CuAl2 (space group I4/mcm), Ru on Cu's site | PBEsol on r2SCAN geometries (remark: not checked against measurements) | solution energy of Ru relative to bulk Ru and bulk Cu: -0.74 eV
interstitial Zn atom in low-density a-SiO2, charge state q = 0, lowest-energy site per supercell, averaged over supercells | r2SCAN+rVV10 on r2SCAN geometries (remark: not checked against measurements; the glass is a bond-switching model) | E_sol (ref. bulk Zn): 1.37 eV | E_sol (ref. free Zn atom): -0.31 eV